Simulation summary

compound & space group & method & direct absorption edge (α = 1 μm⁻¹) [eV] & theoretical absorption onset energy minus bandgap [eV] & direct absorption edge (α = 10 μm⁻¹) [eV] & direct-transition absorption coefficient α(589 nm) [per μm] & theoretical maximum power conversion efficiency of a 0.5 μm thick solar cell from direct absorption [%] \\
\hline
NiCd$_{2}$Rb$_{3}$F$_{9}$ & P-3m1 & r2SCAN+U shifted to the HSE06 gap & 6.21 & 0.97 & 7.09 & 0.00 & 0.0 \\